When NaZrS<sub>2</sub> in R3m is calculated with LDA, the Debye temperature (elastic) is 388.4 K.